With PBEsol, we obtain for TiAlRu (Pmmm) (1 + 1 superlattice) a mean distance from Ru to its 12 nearest neighbours of 2.763 Å.